Calculated properties

With DFT-r2SCAN, we obtain for tetragonal Ni3Ag3Sn2 (space group P-4m2) a cell volume per atom of 15 Å³ per atom.